formula & system & theory & result \\
\hline
prereaction complex for gas-phase formation of Al(CH3O)3 and CH4 from Al(CH3O)2(CH3) and CH3OH by protonolysis & singlet & ωB97X-D3(BJ) & scissile Al–C bond distance 1.95 Å; bond order (Mayer) of the Al–C bond broken on going from reactants to products 1.10; scissile H–O bond distance 0.97 Å; bond order (Mayer) of the H–O bond broken on going from reactants to products 0.91; Al–O separation for the bond created by the reaction 1.98 Å; Mayer bond order for the aluminum–oxygen bond established in the course of the reaction 0.50 \\
reactant adduct in the vapor-phase ligand-exchange step Al(C2H5)2(CH3) + Zn(C2H5)2 → Al(C2H5)3 + Zn(C2H5)(CH3) & singlet & ωB97X-D3(BJ) & scissile Al–C bond distance 2.00 Å; bond order (Mayer) of the Al–C bond broken on going from reactants to products 1.01; scissile Zn–C bond distance 2.05 Å; bond order (Mayer) of the Zn–C bond broken on going from reactants to products 0.74; Al–C separation for the bond created by the reaction 2.29 Å; Mayer bond order for the aluminum–carbon bond established in the course of the reaction 0.32 \\